Calculations on tetragonal copper gallium diselenide in I-42m, No. 121 with r²SCAN+D4 yield an ε(0) of 10.9. In the lab, CuGaSe2 (chalcopyrite, I-42d) shows a static permittivity of 11 (300 K, directional average (2 perpendicular + parallel)/3, IR reflectivity). Calculations on rhombohedral Rb₂K₂HgP₂ in R-3m, No. 166 with PBEsol (remark: doubtful) yield an ε(0) of 8.4. With PBEsol, we obtain for cubic Ba₂ZrTiO₆ in Fm-3m, No. 225 an ε(0) of 115.1. With r2SCAN, we obtain for tetragonal cadmium silicon phosphide in I-42d, No. 122 (uniaxial [110] strain of +3.6%, laterally clamped) an ε(0) of 12.7. With PBEsol, we obtain for PbCd3S4 in Cm an ε(0) of 14.8. Calculations on trigonal CaH₂CdO₂Cl₂ in P3m1, No. 156 with PBEsol yield an ε(0) of 8.2. Calculations on trigonal Rb₂NaRhI₆ in P-3m1, No. 164 with LDA (remark: doubtful) yield an ε(0) of 8.6. With PBEsol, we obtain for tetragonal Be₂MgHgSe₄ in I-4, No. 82 (at the lattice parameters of Be₂CdHgSe₄) an ε(0) of 11.1. Calculations on rhombohedral sodium indate in R-3m, No. 166 with r2SCAN yield an ε(0) of 9.7. Calculations on triclinic MgGaAlSeS₂Te in P1, No. 1 ((001) biaxial strain, ε = +1.6%) with PBEsol yield an ε(0) of 9.4. Calculations on tetragonal Li₂ClBr in P-4m2, No. 115 (at 0.5 GPa) with PBEsol yield an ε(0) of 4.6. Calculations on Fr2Cs6Te3Se in Fmm2 with r2SCAN yield an ε(0) of 6.1.